First-principles data

Task: estimate the r2SCAN+D3(BJ) result for trigonal WZrS3Se [P3m1, #156].
Answer: volume 21 Å³/atom

Q: What does DFT-PBEsol give for Ge2Sb2Se2Te3 [Cm] (+2.4% biaxial strain in the (001) plane)?
A: The volume is 29 Å³/atom.